Calculated properties

## ordered Ga₀.₇₅Al₀.₂₅Sb in P-4m2
LDA (VWN) results
remark: doubtful: the gap is so narrow that the bands may be crossed or inverted
calculated band gap: 0.1 eV

## MnFeB2 in Pmc21
WC results
density of states N(E) averaged over approximately EF ± 0.2 eV: 0.498 states/eV per atom
spin polarisation in the vicinity of the Fermi level: -59.75 %
maximum local spin moment: 1.733 μ_B

## AsGaIn₇Sb₇ in Cm
GGA-PBE results
remark: doubtful: it includes the strain energy of another functional's geometry
formation energy from the elements: -0.1 eV per atom

## Mo₅Nb in Cmmm
RPBE results
density of states N(E) averaged over approximately EF ± 0.2 eV: 0.553 states/eV per atom

## CdCrCsF₆ in Imma
PBE+U results
formation energy from the elements: -2.9 eV per atom

## Mg₂O₄Pt in Imma, -2.25% uniaxial strain along [001]
LDA results
calculated lowest direct bandgap: 1.133 eV

## ReW in Cmmm, +1% biaxial strain in the (100) plane
GGA-PBEsol results
lowest optical-branch frequency at the BZ center (negative for an imaginary mode): 90.05 1/cm

## O₂SZn₃ in Imm2, at 12 GPa
HSE06@PBE results
calculated lowest direct bandgap: 1.969 eV